DFT results

Compound	Space group	Case	Method	V/N [Å3/atom]
LaPdZnGe2	I-4m2, tetragonal	-1% biaxial strain in the (110) plane	BEEF-vdW	19.8